formula, symmetry, functional, result
FeMn2Si2, Immm, vdW-DF-cx, density of electronic states g(E) within roughly 0.2 eV on either side of the Fermi level 0.638 states/eV per atom; spin polarisation in the vicinity of the Fermi level -25.84 %; largest single-site spin moment (m_max) 2.577 μ_B
Sr4In3Al, Pmm2, SCAN, density of electronic states g(E) within roughly 0.2 eV on either side of the Fermi level 0.553 states/eV per atom